- amorphous In₂O₃ (a-In₂O₃), In atom (bonded to 5 O at 2.06 to 2.22 Å) (the higher in coupling of 2 such), no defects, quench #3: HSE06 on r2SCAN geometries (remark: such values missed their lab check, which had only other elements; a learned potential made the glass) QCC C_Q for In-115 345 MHz
- amorphous SiO2 with 4.1 OH per nm², reaction O-H* + Ru(acac)3 → O-Ru(acac)2* + Hacac (Ru(acac)3 = tris(acetylacetonato)ruthenium) at a full inhibitor layer of acetic acid (bound by AcOH + OH* → C2H3O2* + H2O; 3.4 per nm²), less one molecule per cell,, 1.45 nm² cell: rev-vdW-DF2//r2SCAN+rVV10 (remark: not checked against measurements; one patch of a glass that a learned potential made; the slab has a lower form) ΔEr for forming the adsorbed products from the non-interacting reactants -0.13 eV, reaction energy to the fully separated products, referenced to the separated reactants 0.23 eV
- Rh(acac)(CO)₂ on Rh(211), acac: acetylacetonate: RPBE//rev-vdW-DF2 (remark: the same calculation in rev-vdW-DF2 missed its lab check; some starts fell apart, so it may be short-lived) energy of adsorption (negative = exothermic) -1.68 eV, formation energy referenced to solid Rh and gas-phase CH₄, H₂O and H₂ 8.72 eV
- bilayer of PtSSe (S-Pt-Se from the bottom) on H-MoTe2 in AbA BaC stacking, stacking written from the bottom layer up, anion sites capitalized, lattice mismatch fully accommodated by strain: rev-vdW-DF2 (remark: not checked against measurements) change in electrostatic potential from the bottom vacuum to the top vacuum 331.2 mV, interlayer C-mode frequency (rigid-layer approximation) 15.8 cm-1, out-of-plane rigid-layer mode frequency 28.3 cm-1